Simulation summary

## TaTiGe$_{2}$Si$_{2}$ in Amm2
PET-MAD-S 1.6 (machine-learned potential) results
remark: without LO-TO splitting
highest phonon wavenumber at q = 0 (without LO–TO splitting): 298 cm-1

## Sn$_{2}$F$_{3}$Br in Cmcm, using the Sn$_{2}$F$_{3}$I cell parameters
DFT (PBEsol) results
remark: without LO-TO splitting
highest phonon wavenumber at q = 0 (without LO–TO splitting): 403 cm-1

## Ba$_{2}$HgO$_{2}$Br$_{2}$ in C2/m, +2.4% axial strain in the [001] direction
r2SCAN meta-GGA results
remark: without LO-TO splitting
highest phonon wavenumber at q = 0 (without LO–TO splitting): 586 cm-1

## Ca$_{2}$ZnO$_{2}$ClBr in I4mm
GAM results
remark: without LO-TO splitting
highest phonon wavenumber at q = 0 (without LO–TO splitting): 583 cm-1

## Zr2TiTe6 in P-3m1
r²SCAN+D3(BJ) results
remark: without LO-TO splitting
highest phonon wavenumber at q = 0 (without LO–TO splitting): 253 cm-1

## magnesium calcium sulfide MgCa$_{2}$S$_{3}$ in Immm
MACE-MPA-0 (machine-learned potential) results
remark: without LO-TO splitting
highest phonon wavenumber at q = 0 (without LO–TO splitting): 259 cm-1

## magnesium beryllium zinc telluride MgBeZn$_{2}$Te$_{4}$ in R3m, -2.4% (10$\bar{1}$0) biaxial strain, out-of-plane dimension fixed
MACE-MPA-0 (machine-learned potential) results
remark: without LO-TO splitting
highest phonon wavenumber at q = 0 (without LO–TO splitting): 496 cm-1

## silver zinc germanide AgZnGe in F$\bar{4}$3m
SevenNet-l3i5 (machine-learned potential) results
remark: without LO-TO splitting
highest phonon wavenumber at q = 0 (without LO–TO splitting): 147 cm-1

## barium hafnium selenide Ba$_{2}$HfSe$_{4}$ in I4/mmm, +1.5% (001) biaxial strain, out-of-plane dimension fixed
PBEsol+D3(BJ) results
remark: without LO-TO splitting
highest phonon wavenumber at q = 0 (without LO–TO splitting): 238 cm-1

## intermetallic ZrVSn in P4/nmm
DFT (PBEsol) results
remark: without LO-TO splitting
highest phonon wavenumber at q = 0 (without LO–TO splitting): 298 cm-1

## Ca$_{4}$O$_{3}$F$_{2}$ in C2/m
r2SCAN meta-GGA results
remark: without LO-TO splitting
highest phonon wavenumber at q = 0 (without LO–TO splitting): 475 cm-1

## strontium magnesium oxide Sr$_{2}$Mg$_{3}$O$_{5}$ in Immm, -0.8% axial strain in the [001] direction
rigid-ion Morse (force field) results
remark: without LO-TO splitting
highest phonon wavenumber at q = 0 (without LO–TO splitting): 641 cm-1

## intermetallic MnCo$_{2}$Sn$_{3}$ in Cmmm, (100) in-plane biaxial strain of +2%
PET-OMat-S (machine-learned potential) results
remark: without LO-TO splitting
highest phonon wavenumber at q = 0 (without LO–TO splitting): 236 cm-1

## intermetallic ZrCuAg$_{2}$ in I4/mmm
BEEF-vdW results
remark: without LO-TO splitting
highest phonon wavenumber at q = 0 (without LO–TO splitting): 193 cm-1

## sodium gallium selenide NaGaSe$_{2}$ in P$\bar{3}$m1
BEEF-vdW results
remark: without LO-TO splitting
highest phonon wavenumber at q = 0 (without LO–TO splitting): 263 cm-1

## strontium lead telluride SrPb$_{5}$Te$_{6}$ in C2/m, (010) in-plane biaxial strain of +4.5%
r2SCAN meta-GGA results
remark: without LO-TO splitting
highest phonon wavenumber at q = 0 (without LO–TO splitting): 116 cm-1

## Ca2AgGa in P4/mmm
PET-OMat-S (machine-learned potential) results
remark: without LO-TO splitting
highest phonon wavenumber at q = 0 (without LO–TO splitting): 182 cm-1

## intermetallic TiAl$_{2}$ in Cmmm
HSE06 hybrid DFT results
remark: without LO-TO splitting
highest phonon wavenumber at q = 0 (without LO–TO splitting): 356 cm-1

## intermetallic Ni$_{3}$PdTl$_{8}$ in Pm$\bar{3}$m
MACE-MPA-0 (machine-learned potential) results
remark: without LO-TO splitting
highest phonon wavenumber at q = 0 (without LO–TO splitting): 116 cm-1

## intermetallic Li$_{2}$PdIn in F$\bar{4}$3m
DFT (PBEsol) results
remark: without LO-TO splitting
highest phonon wavenumber at q = 0 (without LO–TO splitting): 382 cm-1

## barium calcium magnesium telluride BaCaMgTe$_{3}$ in Cmcm, (100) in-plane biaxial strain of -3%
r2SCAN meta-GGA results
remark: without LO-TO splitting
highest phonon wavenumber at q = 0 (without LO–TO splitting): 281 cm-1

## zirconium molybdenum nitride Zr$_{3}$Mo$_{3}$N$_{4}$ in R32
HSE06 hybrid DFT results
remark: without LO-TO splitting
highest phonon wavenumber at q = 0 (without LO–TO splitting): 633 cm-1

## As$_{4}$Te$_{4}$SeS in P2/m
r²SCAN+D3(BJ) results
remark: without LO-TO splitting
highest phonon wavenumber at q = 0 (without LO–TO splitting): 229 cm-1

## lanthanum rhodium zinc carbide La$_{2}$RhZnC in P4/mmm
vdW-DF2 results
remark: without LO-TO splitting
highest phonon wavenumber at q = 0 (without LO–TO splitting): 609 cm-1

## potassium sodium magnesium telluride KNaMgTe$_{2}$ in I$\bar{4}$m2
DFT-LDA results
remark: without LO-TO splitting
highest phonon wavenumber at q = 0 (without LO–TO splitting): 255 cm-1

## SnFBr in C2/m
rVV10 results
remark: without LO-TO splitting
highest phonon wavenumber at q = 0 (without LO–TO splitting): 266 cm-1

## GaAl2N3 in Imm2
r²SCAN+D3(BJ) results
remark: without LO-TO splitting
highest phonon wavenumber at q = 0 (without LO–TO splitting): 738 cm-1

## molybdenum germanide MoGe in P4/nmm
PET-OMAD-S (machine-learned potential) results
remark: without LO-TO splitting
highest phonon wavenumber at q = 0 (without LO–TO splitting): 239 cm-1

## iron gold fluoride FeAuF$_{6}$ in R$\bar{3}$, (10$\bar{1}$0) in-plane biaxial strain of -0.8%
HSE06 hybrid DFT results
remark: without LO-TO splitting
highest phonon wavenumber at q = 0 (without LO–TO splitting): 591 cm-1

## PbB2SnO6 in R-3
DFT (PBEsol) results
remark: without LO-TO splitting
highest phonon wavenumber at q = 0 (without LO–TO splitting): 1216 cm-1

## CoCuGa2 in I-4m2
HSE06 hybrid DFT results
remark: without LO-TO splitting
highest phonon wavenumber at q = 0 (without LO–TO splitting): 234 cm-1

## PtIn2 in Fm-3m, +0.75% uniaxial strain along [110]
MACE-MPA-0 (machine-learned potential) results
remark: without LO-TO splitting
highest phonon wavenumber at q = 0 (without LO–TO splitting): 131 cm-1